We ran r²SCAN on AuIn3Sn2S8 (space group R3m) and found that its product of resistivity and electron mean free path along the least favourable axis is 915 ×10⁻¹⁶ Ω m².

When SrAg2Si2 (space group P4/nmm) is calculated with r²SCAN, the ΔHf is -0.17 eV per atom.